Calculated properties

Crystal, Case, Method, Remark, Result
2H-phase WSe₂ (P63/mmc) with 1% Sb-for-Se substitution (dopant concentration 3.2×10²⁰ cm⁻³), regular array of neutral impurities in a bulk layered crystal clamped at its undoped r2SCAN+rVV10 lattice, r2SCAN on r2SCAN+rVV10 geometries, the same calculation in HSE06 missed its lab check, change from spin-orbit coupling in the optical effective mass (undoped host with as many holes in rigid bands) -13 %
α-Ga2O3 (R-3c) with Zr on 3.12% of the Ga sites (1.3×10²¹ cm⁻³), "periodic array of neutral dopants, at the undoped r2SCAN lattice", r2SCAN, the same calculation in HSE06 missed its lab check, change from spin-orbit coupling in the optical effective mass (undoped host with as many electrons in rigid bands) 0.0 %